{"compound": "conversion of adsorbed CCH2CHC and adsorbed oxygen into adsorbed CCHCHC and adsorbed OH on Ru(0001)", "method": "rev-vdW-DF2", "d(C–H) at the transition state for the bond being cleaved [Å]": 1.41, "H-O bond length in the transition state (forming bond) [Å]": 1.42, "imaginary frequency of the transition state (magnitude, rigid slab) [cm⁻¹]": 1440, "net Bader charge on the adsorbate in the activated complex [e]": -1.65, "ZPE(TS) − ZPE(reactant state) [eV]": -0.18}
{"compound": "CHCCHCHCHO* → CHCCHCHCO* + H* on Mo(110)", "method": "rev-vdW-DF2", "d(C–H) at the transition state for the bond being cleaved [Å]": 1.55, "imaginary frequency of the transition state (magnitude, rigid slab) [cm⁻¹]": 944, "net Bader charge on the adsorbate in the activated complex [e]": -2.29, "ZPE(TS) − ZPE(reactant state) [eV]": -0.13}
{"compound": "the reaction CH2C(O)CHC(CH)O* + O* → CH2C(O)CHC(C)O* + OH* on Rh(211)", "method": "rev-vdW-DF2", "d(C–H) at the transition state for the bond being cleaved [Å]": 1.35, "H-O bond length in the transition state (forming bond) [Å]": 1.27, "imaginary frequency of the transition state (magnitude, rigid slab) [cm⁻¹]": 1482, "net Bader charge on the adsorbate in the activated complex [e]": -1.57, "ZPE(TS) − ZPE(reactant state) [eV]": -0.15}
{"compound": "conversion of adsorbed Ir(CH2CHCH2) and adsorbed oxygen into adsorbed Ir(CH2CCH2) and adsorbed OH on Ir(111)", "method": "rev-vdW-DF2", "d(C–H) at the transition state for the bond being cleaved [Å]": 1.33, "H-O bond length in the transition state (forming bond) [Å]": 1.33, "imaginary frequency of the transition state (magnitude, rigid slab) [cm⁻¹]": 1385, "net Bader charge on the adsorbate in the activated complex [e]": -0.70, "ZPE(TS) − ZPE(reactant state) [eV]": -0.20}